First-principles data

When a surface Mo atom (bonded to 10 Mo, and to C of the adsorbate; level with the adsorbate-free surface's top heavy atom; one of 2 alike) beside the adsorbed product of the step OMe* → O* + CH3* (earlier: OMe is adsorbed alone) on pristine molybdenum (110) substrate (coverage 0.89 per nm²) is calculated with RPBE ΔSCF on r2SCAN+rVV10 geometries (remark: the product may have lower forms), the binding energy of the Mo 3d5/2 photoemission line (zero at the Fermi level, calibrated using one measured line) is 227.75 eV and the Mo 3d5/2 chemical shift referenced to the substrate's own Mo 3d5/2 line is -0.15 eV.